Calculated properties

r2SCAN on HSE06 geometries gives Al on Si's site next to a vacancy of C in 4H-SiC [P63mc] (4H polytype, charge -2, spin 1/2, on the hexagonal site of Si and the quasi-cubic site of C, about Cs symmetry, nucleus: C with 4 Si at 1.85 to 1.91 Å, 3.73 Å from the atom with the most spin, mean of 2 alike) (remark: in a test radical the isotropic part was over 25% off the all-electron value) a ¹³C Fermi contact term a of 3.72 MHz and a ¹³C anisotropic hyperfine parameter b (A∥ = a + 2b) of 1.07 MHz.